Calculated properties

Crystal & System & Method & Remark & Result \\
\hline
bare TiN(100) & reaction MoO2Cl2 → MoO2Cl* + Cl* at a full inhibitor layer of isopropanol (bound by iPrOH → C3H7O* + ½ H2; 5.0 per nm²), 1.78 nm² cell, gas at 10 Pa & transition-state theory on optB88-vdW//r2SCAN+rVV10 & not checked against measurements; from a constrained structure, not a true saddle; its electronic state is in doubt; the adsorbed precursor is ionized, so this holds only at about one per cell; the product can fall back, so it assumes a further step that takes 1 s; the top may be a constrained point on the way into the layer; with estimated vibrations & log10 of the site-normalised net rate (s⁻¹) at 250 °C, parallel reactions not considered -9.8; log10 of the site-normalised net rate (s⁻¹) at 400 °C, parallel reactions not considered -10.8; log10 of the site-normalised net rate (s⁻¹) at 550 °C, parallel reactions not considered -11.4 \\
amorphous HfO2 surface with an OH density of 6.7 nm⁻² & reaction HfCl4 → HfCl3* + Cl* at a full inhibitor layer of butyltrihydroxysilane (bound by Si(nBu)(OH)3 + OH* → SiC4H11O3* + H2O; 4.2 per nm²), less one molecule per cell,, 1.19 nm² slab cell, gas phase at 10 Pa & transition-state theory on r2SCAN+rVV10 & not checked against measurements; from a constrained structure, not a true saddle; one patch of a glass that a learned potential made; other bonds change too; the inhibitors move aside, over an unknown barrier; the product can fall back, so it assumes a further step that takes 1 s; the reference layer relaxed to a lower form; the top may be a constrained point on the way into the layer; with estimated vibrations & log10 of the site-normalised net rate (s⁻¹) at 150 °C, parallel reactions not considered -1.4; log10 of the site-normalised net rate (s⁻¹) at 250 °C, parallel reactions not considered -1.1; log10 of the site-normalised net rate (s⁻¹) at 350 °C, parallel reactions not considered -1.3 \\